Simulation summary

Crystal & Space group & Functional & Result \\
\hline
K2RaIrO4 & #119 & DFT (r2SCAN) & n-type DOS effective mass 6.4 m_0; Nc at 300 K 4.1e+20 cm^-3; separation between the lowest conduction band and the next one of the same spin 0.00 eV; mh* 7.5 m_0; m*_DOS,h 5.9 m_0; effective density of states in the valence band at 300 K 3.6e+20 cm^-3 \\
Cs2GeF6 & #225 & DFT (r2SCAN) & n-type DOS effective mass 0.60 m_0; Nc at 300 K 1.2e+19 cm^-3; energy separation to the next conduction band 2.19 eV; energy separation between the two highest valence bands 0.00 eV \\
Tl2CdCoF6 & #166 & r²SCAN+U & n-type DOS effective mass 0.60 m_0; Nc at 300 K 1.2e+19 cm^-3; separation between the lowest conduction band and the next one of the same spin 0.20 eV; mh* 46 m_0; m*_DOS,h 21 m_0; effective density of states in the valence band at 300 K 2.4e+21 cm^-3 \\
RbCu2Sc3Te6 & #12 & r²SCAN+rVV10 & n-type DOS effective mass 1.6 m_0; Nc at 300 K 5e+19 cm^-3; energy separation to the next conduction band 0.44 eV; mh* 0.27 m_0; m*_DOS,h 0.37 m_0; effective density of states in the valence band at 300 K 5.7e+18 cm^-3 \\
C7H10N6O8S & #2 & r²SCAN+rVV10 & n-type DOS effective mass 11 m_0; Nc at 300 K 9.6e+20 cm^-3; energy separation to the next conduction band 0.02 eV; mh* 41 m_0; m*_DOS,h 16 m_0; effective density of states in the valence band at 300 K 1.5e+21 cm^-3 \\
Rb5O2Br & Cmcm & r²SCAN+rVV10 & n-type DOS effective mass 0.41 m_0; Nc at 300 K 6.6e+18 cm^-3; energy separation to the next conduction band 0.63 eV; mh* 5.2 m_0; m*_DOS,h 11 m_0; effective density of states in the valence band at 300 K 9.1e+20 cm^-3 \\
Al2TeSCl2 & Cm & r²SCAN+rVV10 & n-type DOS effective mass 0.96 m_0; Nc at 300 K 2.4e+19 cm^-3; energy separation to the next conduction band 1.06 eV; mh* 0.53 m_0; m*_DOS,h 2.6 m_0; effective density of states in the valence band at 300 K 1e+20 cm^-3 \\
Mg2Sc3CrS8 & #166 & DFT (r2SCAN) & n-type DOS effective mass 2.7 m_0; Nc at 300 K 1.1e+20 cm^-3; separation between the lowest conduction band and the next one of the same spin 0.22 eV; mh* 1.4 m_0; m*_DOS,h 2.9 m_0; effective density of states in the valence band at 300 K 1.2e+20 cm^-3 \\
KSbTe2S6 & #146 & r²SCAN+rVV10 & n-type DOS effective mass 1.6 m_0; Nc at 300 K 5e+19 cm^-3; energy separation to the next conduction band 0.07 eV; mh* 1.3 m_0; m*_DOS,h 1.1 m_0; effective density of states in the valence band at 300 K 2.8e+19 cm^-3 \\
KAgMoBr6 & #15 & r²SCAN+U+rVV10 & n-type DOS effective mass 6.4 m_0; Nc at 300 K 4e+20 cm^-3; separation between the lowest conduction band and the next one of the same spin 0.00 eV; mh* 11 m_0; m*_DOS,h 9.5 m_0; effective density of states in the valence band at 300 K 7.4e+20 cm^-3 \\
K6SI2Cl2 & #12 & r²SCAN+rVV10 & n-type DOS effective mass 0.52 m_0; Nc at 300 K 9.5e+18 cm^-3; energy separation to the next conduction band 1.78 eV; mh* 46 m_0; m*_DOS,h 17 m_0; effective density of states in the valence band at 300 K 1.7e+21 cm^-3 \\
Y6PdBr10 & P-1 & r²SCAN+rVV10 & n-type DOS effective mass 0.96 m_0; Nc at 300 K 2.4e+19 cm^-3; energy separation to the next conduction band 0.13 eV; mh* 1.3 m_0; m*_DOS,h 1.6 m_0; effective density of states in the valence band at 300 K 5e+19 cm^-3 \\
NaSrRhH6 & #216 & DFT (r2SCAN) & n-type DOS effective mass 1.1 m_0; Nc at 300 K 3e+19 cm^-3; energy separation to the next conduction band 2.90 eV; mh* 43 m_0; energy separation between the two highest valence bands 0.00 eV \\
AuSiAs & #5 & DFT (r2SCAN) & n-type DOS effective mass 1.4 m_0; Nc at 300 K 4e+19 cm^-3; energy separation to the next conduction band 0.83 eV; mh* 0.23 m_0; m*_DOS,h 0.69 m_0; effective density of states in the valence band at 300 K 1.4e+19 cm^-3 \\
Rb3AgS2 & #72 & r²SCAN+rVV10 & n-type DOS effective mass 0.45 m_0; Nc at 300 K 7.7e+18 cm^-3; energy separation to the next conduction band 0.83 eV; mh* 4.8 m_0; m*_DOS,h 5.9 m_0; effective density of states in the valence band at 300 K 3.6e+20 cm^-3 \\
C6H5ClN2O2 & #2 & r²SCAN+rVV10 & n-type DOS effective mass 9.7 m_0; Nc at 300 K 7.6e+20 cm^-3; energy separation to the next conduction band 0.11 eV; mh* 13 m_0; m*_DOS,h 11 m_0; effective density of states in the valence band at 300 K 9.4e+20 cm^-3 \\
Fr2TlFeO4 & #82 & r²SCAN+U & n-type DOS effective mass 0.54 m_0; Nc at 300 K 1e+19 cm^-3; separation between the lowest conduction band and the next one of the same spin 0.84 eV; mh* 9.7 m_0; m*_DOS,h 8.9 m_0; effective density of states in the valence band at 300 K 6.7e+20 cm^-3 \\
Pd2PuO6 & #162 & DFT (r2SCAN) & n-type DOS effective mass 11 m_0; Nc at 300 K 9.4e+20 cm^-3; separation between the lowest conduction band and the next one of the same spin 0.24 eV; mh* 8.5 m_0; m*_DOS,h 7.1 m_0; effective density of states in the valence band at 300 K 4.7e+20 cm^-3 \\
Cu2FeAsO6 & #1 & r²SCAN+U & n-type DOS effective mass 14 m_0; Nc at 300 K 1.4e+21 cm^-3; separation between the lowest conduction band and the next one of the same spin 0.16 eV; mh* 5.7 m_0; m*_DOS,h 6.5 m_0; effective density of states in the valence band at 300 K 4.2e+20 cm^-3 \\
Ba5InTe6 & #12 & r²SCAN+rVV10 & n-type DOS effective mass 8.5 m_0; Nc at 300 K 6.2e+20 cm^-3; separation between the lowest conduction band and the next one of the same spin 1.08 eV; mh* 5.7 m_0; m*_DOS,h 6.0 m_0; effective density of states in the valence band at 300 K 3.7e+20 cm^-3 \\
LiCu2UCl8 & #2 & r²SCAN+U & n-type DOS effective mass 3.0 m_0; Nc at 300 K 1.3e+20 cm^-3; separation between the lowest conduction band and the next one of the same spin 1.19 eV; spin splitting between the conduction band edges 2.26 eV; mh* 4.0 m_0; m*_DOS,h 4.0 m_0 \\
AuAsOS & #4 & DFT (r2SCAN) & n-type DOS effective mass 2.4 m_0; Nc at 300 K 9.2e+19 cm^-3; energy separation to the next conduction band 0.00 eV; mh* 3.5 m_0; m*_DOS,h 4.6 m_0; effective density of states in the valence band at 300 K 2.5e+20 cm^-3 \\
C17H17N3 & #2 & r²SCAN+rVV10 & n-type DOS effective mass 2.1 m_0; Nc at 300 K 7.9e+19 cm^-3; energy separation to the next conduction band 0.05 eV; mh* 48 m_0; m*_DOS,h 14 m_0; effective density of states in the valence band at 300 K 1.3e+21 cm^-3 \\
Li4SBr2 & #91 & DFT (r2SCAN) & n-type DOS effective mass 0.42 m_0; Nc at 300 K 6.8e+18 cm^-3; energy separation to the next conduction band 1.42 eV; mh* 4.6 m_0; m*_DOS,h 4.0 m_0; effective density of states in the valence band at 300 K 2e+20 cm^-3 \\
Na3Np2PuS6 & C2/m & DFT (r2SCAN) & n-type DOS effective mass 6.1 m_0; Nc at 300 K 3.8e+20 cm^-3; separation between the lowest conduction band and the next one of the same spin 0.04 eV; spin splitting between the conduction band edges 0.81 eV; mh* 1.9 m_0; m*_DOS,h 2.0 m_0 \\
SrSc2Se4 & Cmcm & r²SCAN+rVV10 & n-type DOS effective mass 0.67 m_0; Nc at 300 K 1.4e+19 cm^-3; energy separation to the next conduction band 0.13 eV; mh* 0.72 m_0; m*_DOS,h 0.81 m_0; effective density of states in the valence band at 300 K 1.8e+19 cm^-3 \\
RbY(SeO3)Cl2 & #2 & DFT (r2SCAN) & n-type DOS effective mass 8.6 m_0; Nc at 300 K 6.4e+20 cm^-3; energy separation to the next conduction band 0.00 eV; mh* 7.9 m_0; m*_DOS,h 7.0 m_0; effective density of states in the valence band at 300 K 4.6e+20 cm^-3 \\
CuSnSbO6 & #102 & DFT (r2SCAN) & n-type DOS effective mass 11 m_0; Nc at 300 K 9.2e+20 cm^-3; separation between the lowest conduction band and the next one of the same spin 0.00 eV; mh* 1.7 m_0; m*_DOS,h 1.6 m_0; effective density of states in the valence band at 300 K 5e+19 cm^-3 \\
Ba4Te3S & #13 & r²SCAN+rVV10 & n-type DOS effective mass 0.88 m_0; Nc at 300 K 2.1e+19 cm^-3; energy separation to the next conduction band 0.00 eV; mh* 0.80 m_0; m*_DOS,h 0.99 m_0; effective density of states in the valence band at 300 K 2.5e+19 cm^-3 \\
AcSAt & #166 & r²SCAN+rVV10 & n-type DOS effective mass 3.3 m_0; Nc at 300 K 1.5e+20 cm^-3; energy separation to the next conduction band 0.93 eV; mh* 0.93 m_0; m*_DOS,h 0.96 m_0; effective density of states in the valence band at 300 K 2.3e+19 cm^-3 \\
Na2LiCuF6 & #14 & DFT (r2SCAN) & n-type DOS effective mass 23 m_0; Nc at 300 K 2.8e+21 cm^-3; separation between the lowest conduction band and the next one of the same spin 0.00 eV; mh* 15 m_0; m*_DOS,h 16 m_0; effective density of states in the valence band at 300 K 1.6e+21 cm^-3 \\
RhSbS3 & Pnma & DFT (r2SCAN) & n-type DOS effective mass 1.4 m_0; Nc at 300 K 4.2e+19 cm^-3; energy separation to the next conduction band 0.00 eV; mh* 0.66 m_0; m*_DOS,h 0.78 m_0; effective density of states in the valence band at 300 K 1.7e+19 cm^-3 \\